DFT results

gas-phase reaction CH3NHCH2CH2N(CH3)CH3 → CH3NHCH2CH2NCH3 + CH3 / a collision-limit estimate on CCSD(T)//PBE0-D3(BJ) with Lindemann falloff (remark: not checked against measurements) / upper bound on the rate constant as log10(k/s⁻¹), 300 °C, 100 Pa N₂ -9.2
gas-phase reaction CpH → Cp + H / a collision-limit estimate on ωB97M-V//PBE0-D3(BJ) with Lindemann falloff (remark: not checked against measurements) / upper bound on the rate constant as log10(k/s⁻¹), 300 °C, 100 Pa N₂ -13.9
the gas-phase reaction AlI3 → AlI2 + I / a collision-limit estimate on PBE0-D3(BJ) with Lindemann falloff (remark: not checked against measurements) / upper bound on the rate constant as log10(k/s⁻¹), 300 °C, 100 Pa N₂ -15.2
the gas-phase reaction Al(EtCp)(CH3)2 → Al(cyclo[C(CH2)CHCHCHCH])(CH3)2 + CH3 / a collision-limit estimate on ωB97M-V//PBE0-D3(BJ) with Lindemann falloff (remark: not checked against measurements) / upper bound on the rate constant as log10(k/s⁻¹), 300 °C, 100 Pa N₂ -10.2